{"compound": "alpha-Al2O3", "system": "rhodium interstitial defect (Rh_i), spin state with total moment 0 μB for defect charge -1 and 1 μB for defect charge -2", "method": "r²SCAN", "remark": "the same atoms are lower as another defect; such energies were too low in their lab check", "vertical absorption energy for exciting an electron from the defect at charge -2 to the conduction band [eV]": 1.95, "vertical emission energy for radiative hole capture at charge state -2 [eV]": 5.20}